Q: What does BEEF-vdW give for Zn3TiRh4 in P4/mmm?
A: The average volume per atom is 14.2 Å^3/atom.

Task: estimate the DFT (r2SCAN) result for InBAl6N8 in P3m1.
Answer: effective mass of electrons 0.49 m_e